First-principles data

Crystal; Case; Method; Remark; Mean effective coordination number of In; Mean bond length of In [Å]; Mean Bader charge of In [e]; Shortest distance from In to In [Å]; Shortest distance from In to O vacancy [Å]; Mean change in the bond vectors far from the dopants [Å]
free-standing (-111) slab of monoclinic (P21/c) ZrO2 with 6 cation layers; bare slab, 2 In_Zr + 1 V_O per 44 Å² cell, In in the middle layers; r²SCAN+rVV10; not checked against measurements; 5.85; 2.163; 1.96; 4.20; 2.18; 0.03